Calculated properties

compound	symmetry	case	method	net magnetization [μB per atom]
Pd4Ni	I4/m	-	r2SCAN meta-GGA	0.5
B2 Co1 Fe1	Pmc2₁, #26	-	DFT (PBEsol)	0.3
Co2Pt4CuAl	Cm	-	DFT (PBEsol)	0.4
C14 HfFe₂	P6₃/mmc, #194	(101̄0) face, 8.4 Å film	DFT (PBEsol)	1.0